Computed values

Formula, Space group, Method, Remark, Energy relative to competing phases [meV per atom]
Sc15VRu8OsPt7, Cm, DFT (r2SCAN), -, 46
CaNi5Pt42, P-6m2, DFT (r2SCAN), with spin-orbit coupling, 32